Computed values

At the r²SCAN+rVV10 level, rutile-type RuO₂ (110)/cubic TbHg (110) shows a W_sep of 3.85 J/m^2, a shortest nearest-neighbour distance across the interface of 2.10 Å and a ΔΦ (RuO₂ relative to TbHg) of 2.02 eV.